Within PBE, MoAg (Cmmm) (+2.4% [100] uniaxial strain) is found to have a N(E) within ~0.2 eV of E$_{F}$ of 0.697 states/eV per atom, a mean magnitude of the group velocity on the Fermi surface of 5.642 10⁵ m/s, an E$_{strain}$ of 1.153 meV atom⁻¹ and a uniaxial stress (tension positive) of 0.698 GPa. Within PBEsol, NiCuAl$_{2}$ (P4/mmm) (ε$_{biax}$ = +1.2% in the (001) plane) is found to have a N(E) within ~0.2 eV of E$_{F}$ of 0.250 states/eV per atom, a mean magnitude of the group velocity on the Fermi surface of 8.695 10⁵ m/s and an E$_{strain}$ of 1.454 meV atom⁻¹.